According to revTPSS, Fe$_{5}$Ge (#164) has an electronic DOS in a window of about ±0.2 eV centered on the Fermi energy of 0.800 states/eV per atom, a spin polarisation near the Fermi level of -30.77 % and a largest atomic spin magnetic moment of 2.488 μ_B.

At the r2SCAN+SOC level, Ti$_{2}$AgCu (#99) shows an electronic DOS in a window of about ±0.2 eV centered on the Fermi energy of 0.562 states/eV per atom and an average Fermi velocity of 3.843 10⁵ m/s.

At the SCAN level, ordered Ba$_{0.5}$Sr$_{0.5}$Cu$_{2}$ (#191) shows an electronic DOS in a window of about ±0.2 eV centered on the Fermi energy of 0.427 states/eV per atom.

According to PET-OMat-S (machine-learned potential), Co$_{2}$ZnSn (#225) (+2.4% (110) biaxial strain) has an energy relative to the unstrained structure of 11.00 meV/atom and a mean in-plane stress σ$_{∥}$ (positive = tensile) of 5.109 GPa.

According to GGA-PBEsol, MgCu$_{2}$SiTe$_{4}$ (#121) (remark: doubtful) has a static dielectric constant of 12.8.

At the PET-OMat-S (machine-learned potential) level, NiCu$_{2}$Sn$_{2}$ (#187) shows a Hill shear modulus of 45.33 GPa, a VRH Young's modulus of 118.9 GPa, a stiffness matrix element C11 of 168.9 GPa, a stiffness matrix element C12 of 91.29 GPa, a stiffness matrix element C13 of 53.44 GPa and a stiffness matrix element C33 of 209.4 GPa.

At the DFT-LDA level, Zn$_{2}$SnSiN$_{4}$ (#82) (-1% (001) biaxial strain) shows a calculated band-gap energy of 1.99 eV.

At the HSE level, RbMgAs (P4/nmm) shows a calculated E$_{g}$ (direct) of 1.868 eV.

At the GGA-PBEsol level, ordered Ga$_{0.4}$Al$_{0.6}$As (#8) (pressure: 1 GPa) shows a longest center-to-vertex distance in the As coordination polyhedron of 2.448 Å and a ΔV/V$_{0}$ of -1.349 %.

At the GGA-PBEsol level, SrMo2Si2C (P4/mmm) shows a lowest q = 0 optical phonon frequency ν$_{opt}$ (minus sign if imaginary) of 139.0 cm⁻¹.

At the r²SCAN level, Ti$_{4}$Ni$_{4}$In$_{2}$BiSb (#82) shows a lowest q = 0 optical phonon frequency ν$_{opt}$ (minus sign if imaginary) of 90.18 cm⁻¹.

According to r²SCAN, CsCdTlCl$_{6}$ (#149) (+1.5% (0001) biaxial strain) has a strain component in the direction normal to (0001) of -2.052 %.

According to GGA-PBEsol, isokite (CaMgPO$_{4}$F) (shear strain of +1.12% between the [100] and [010] directions) (remark: without LO-TO splitting) has a highest-frequency Γ mode without LO–TO splitting of 1044 cm⁻¹.

At the DFT-LDA level, SnTe (P42/mmc) (on the lattice of PtTe) (remark: doubtful) shows an electronic DOS in a window of about ±0.2 eV centered on the Fermi energy of 0.464 states/eV per atom.

According to GGA-PBEsol, YScAs2O8 (I-4m2) has an average volume per atom of 12.3 Å3/atom.

According to DSH, LiAg2Ga3O6 (C2/m) has a calculated E$_{g}$ (direct) of 3.428 eV.